Calculated properties

rhombohedral Ag1 In2 Li2 (R-3m, No. 166) | DFT-r2SCAN | shear modulus: 25 GPa | modulus of elasticity: 64 GPa
tetragonal P1 Zr3 (P42/n, No. 86) | DFT-r2SCAN | shear modulus: 69 GPa | modulus of elasticity: 176 GPa
hexagonal Ir3 Rh1 (P-6m2, No. 187) | DFT-r2SCAN | shear modulus: 143 GPa | modulus of elasticity: 377 GPa
monoclinic K2 Mo3 O12 Zn2 (P21/c, No. 14) | r2SCAN+U | shear modulus: 20 GPa | modulus of elasticity: 51 GPa
LiMgPdGa (F-43m) | r2SCAN+rVV10 | shear modulus: 41 GPa | modulus of elasticity: 106 GPa
tetragonal B2 Nb3 (P4/mbm, No. 127) | DFT-r2SCAN | shear modulus: 177 GPa | modulus of elasticity: 428 GPa
orthorhombic Ba1 K1 O4 P1 (Pnma, No. 62) | DFT-r2SCAN | shear modulus: 31 GPa | modulus of elasticity: 80 GPa
orthorhombic B4 Ta1 Ti2 W1 (Pmm2, No. 25) | DFT-r2SCAN | shear modulus: 228 GPa | modulus of elasticity: 535 GPa